Calculated properties

Crystal, Space group, System, Functional, Remark, Result
In5GaSb6, P1, "neutral vacant In site (site 1 of 3), 36-atom cell, μ_i = μ_i(pure element)", GGA-PBEsol, doubtful, E_f 2.00 eV
Rh4Ni, Immm, -, PET-OMat-S (machine-learned potential), -, E_f 0.02 eV per atom
BaZn2GeSi, I4mm, "neutral vacant Ge site, supercell of 25 atoms", TM, -, DOS within ~0.4 eV of E_F 0.261 states/eV per atom
V5Ga2C3, R-3m, "neutral vacant vanadium site (site 3 of 3), 40-atom cell, μ_i = μ_i(pure element)", BEEF-vdW, doubtful: it includes the strain energy of another functional's geometry, E_f 2.80 eV
LaPSe, Pnma, -, PBE0, -, computed E_gap 1.53 eV
Y2Zn6Ge3, P-62m, -, GGA-PBEsol, -, average volume per atom 17.4 Å^3/atom
Co4Ni6CuRu, I4/mmm, -, SevenNet-0 (machine-learned potential), -, G_H 62.49 GPa; Young's modulus (Voigt–Reuss–Hill average) 171.6 GPa; highest zone-center phonon frequency of the computed cell 275.3 cm-1; mixing enthalpy with respect to P4/mmm Co2Ni3Cu and P4/mmm Co2Ni3Ru 15.40 meV/atom; Hill-averaged Poisson ratio 0.373; v_L (polycrystal) 5.796 km/s
Nb5Ru3, Cmmm, -, PET-OMat-S (machine-learned potential), -, average volume per atom 16.5 Å^3/atom